Calculated properties

formula; system; method; remark; result
Cu2O(100) with a bridging OH density of 5.6 nm⁻², as a model of the native oxide on Cu; (ethylcyclopentadienyl)(pyrrolyl)ruthenium adsorbed, lateral cell area 1.43 nm², under 10 Pa of gas; transition-state theory on r²SCAN+rVV10; not checked against measurements; log10 of the equilibrium fractional coverage by the intact molecule, ignoring reactions (250 °C) -3.5
GeH4 adsorbed on Ru(0001), with a quarter layer of O in hcp hollows (2×2); coverage 0.99 per nm², reacted: split into GeH3 (on Ru) and H (on Ru), 1 Ge-H bond opened; rev-vdW-DF2; -; shortest bond from adsorbate Ge to surface Ru 2.52 Å